Calculated properties

otherwise H-terminated Ge(110), reaction SiH3Cl(g) → SiH2Cl* + H* (dissociative adsorption) at two bonded surface atoms (bare Ge and bare Ge), surface supercell of 1.36 nm² by RPBE//r²SCAN+rVV10 (remark: not checked against measurements) → E_ads before reaction (negative = bound) 0.20 eV, reaction energy ΔE, separated reactants → product -0.74 eV
Si(100) (clean, p(2×2), buckled dimers), etch step SF4(g) → F (on 1 Si) + SF3 (on 1 Si) (SF4 breaking its S-F bond), in-plane cell area of 1.18 nm² by r²SCAN+rVV10 (remark: not checked against measurements) → adsorption energy E_ads before reaction (negative = exothermic) -0.70 eV, ΔE (separated reactants → product) -4.06 eV